SiO$_{2}$(101) (α-cristobalite, OSiMe3: 2.4 nm⁻², OH: 2.4 nm⁻²), C atom (in a molecule with no bond to the surface; bonded to 2 O and C) of intact adsorbed tBuCOOH, adsorbate coverage of 0.61 per nm² | PBEsol ΔSCF on r2SCAN+rVV10 geometries (remark: not checked against measurements; one of several forms of this termination; at best metastable, as a reacted form is lower) | core-level C 1s binding-energy shift (relative to C bonded to 2 O and C in gaseous tBuCOOH): -0.93 eV
Al$_{3}$Nb (I4/mmm), substitutional potassium on the niobium site ($\mathrm{K_{Nb}}$) | PBEsol on r2SCAN geometries (remark: not checked against measurements) | solution energy of K relative to bulk K and bulk Nb: 5.15 eV
HCO* → CO* + H* on Hf/N-terminated HfN(100) | harmonic transition-state theory on rev-vdW-DF2 (remark: this method missed its lab check on barriers; no saddle was found on the path) | log10 of the rate constant of the forward reaction in s⁻¹ at 200 °C: 6.6 | log10 of the rate constant of the forward reaction in s⁻¹ at 300 °C: 8.0 | log10 of the rate constant of the forward reaction in s⁻¹ at 400 °C: 9.0 | common logarithm of the rate constant of the back reaction in s⁻¹ per site, at 300 °C and unit coverages: 8.4
monoclinic (P21/c) HfO2 with uncompensated vacancies on 3.12% of the O sites, clamped to the polar phase's (001) plane at +2% biaxial strain, in its own lowest orientation, Hf32O62 cell | r2SCAN meta-GGA (remark: not checked against measurements) | ΔE relative to the polar Pca2_1 film: -84.9 meV per formula unit
monoclinic ZrO$_{2}$, fluorine–niobium complex ($\mathrm{F_{O}}$–$\mathrm{Nb_{Zr}}$), charge 0, spin 1, on the O site with 3 Zr at a mean 2.09 Å, about C1 symmetry, nucleus: O with 3 Zr at 2.14 to 2.24 Å and 1 Nb at 2.18 Å, 2.18 Å from the atom with the most spin | HSE06 hybrid DFT | isotropic ¹⁷O hyperfine constant A$_{iso}$: 2.34 MHz | A$_{dip}$(¹⁷O) (A∥ = A$_{iso}$ + 2A_dip): 1.53 MHz | ¹⁷O C$_{Q}$: -1.41 MHz | nuclear quadrupole coupling asymmetry η: 0.38 | spin density integrated over the atom's Voronoi cell: 0.057 electrons | local s-channel spin population (PAW-sphere projection): -0.001 electrons
gas-phase dissociation Fe(iPr-amd)2 → Fe(iPr-amd) + iPr-amd, iPr-amd: N,N'-diisopropylacetamidinato | B2GP-PLYP-D3(BJ)//ωB97X-D3(BJ) (remark: not checked against measurements; a ground state's spin is unsure) | dissociation energy at 0 K: 4.44 eV
wurtzite ZnO, vacancy-mediated sulfur diffusion on the oxygen sublattice, path: the lowest for long-range travel within one plane, charge +2 | DFT (PBEsol) (remark: not checked against measurements) | migration energy: 1.38 eV
gaseous SO2Cl2, name: sulfuryl chloride | binary-encounter-Bethe (BEB) theory on G0W0 levels//ωB97X-D3(BJ) (remark: not checked against measurements) | electron-impact total ionization cross section (TICS) at 15 eV: 0.709 Å² | electron-impact total ionization cross section (TICS) at 20 eV: 3.02 Å² | electron-impact total ionization cross section (TICS) at 30 eV: 6.78 Å² | electron-impact total ionization cross section (TICS) at 50 eV: 10.3 Å² | electron-impact total ionization cross section (TICS) at 70 eV: 11.4 Å² | electron-impact total ionization cross section (TICS) at 100 eV: 11.4 Å²
amorphous InGaZnO4 of low density (5.53 g/cm³), O atom (neighbours Ga at 1.83 Å (which has 4 O), Zn at 1.98 Å (4 O), Zn at 1.99 Å (4 O), In at 2.35 Å (6 O); 3.59 Å from the defect) at an O vacancy holding one H (charge 0; as H on metal; the missing O was bonded to 1 Ga and 2 Zn; nearest metals Zn at 1.6 Å, Zn at 1.8 Å, Ga at 2.2 Å, Zn at 3.3 Å and Ga at 3.3 Å) | LAK on r2SCAN geometries (remark: a learned potential made the glass; this form is never the stable one in HSE06) | l = 0 component of the spin population in the atom's PAW augmentation sphere: 0.005 electrons | l = 1 projected spin population in the atom's PAW augmentation sphere: 0.041 electrons
4H-SiC, magnesium–silicon complex ($\mathrm{Mg_{Si}}$–$\mathrm{Si_{C}}$), 4H, charge state -1, spin 1/2, kk configuration on C and Si sites, near-C3v point group | DD-PBE0 on HSE06 geometries | combined contribution of all carbon atoms to the net spin magnetisation: 0.33 electrons | combined contribution of all magnesium atoms to the net spin magnetisation: 0.08 electrons | combined contribution of all silicon atoms to the net spin magnetisation: 0.59 electrons
the gas-phase oxidative addition Rh(Me-amd)(CO)2 + GeH4 → RhH(Me-amd)(GeH3)(CO)2, Me-amd: N,N'-dimethylacetamidinate | PBE0-D3(BJ)//ωB97X-D3(BJ) (remark: the same calculation in ωB97M-V missed its lab check on activation energies) | activation enthalpy at 298 K relative to the separated reactants on the singlet surface: 35.8 kJ mol⁻¹
ordered Hf$_{0.5}$Zr$_{0.5}$O$_{2}$ (Pc), substitutional aluminum on the zirconium site ($\mathrm{Al_{Zr}}$), net magnetization 1 μB (q = 0), 0 μB (q = -1) | r2SCAN meta-GGA (remark: the same atoms are lower as another defect; the host also self-traps holes; such energies were too low in their lab check) | vertical photoionisation energy for hole release from charge state 0: 1.68 eV